Calculated properties

Calculations on an I4/mmm VNi3(001)/Fm-3m Cu(100) junction, coincidence cell 2 with r2SCAN+rVV10 yield a W_sep of 4.99 J/m², a shortest interfacial contact distance of 2.52 angstrom and a Φ(film) − Φ(substrate) of 0.186 eV.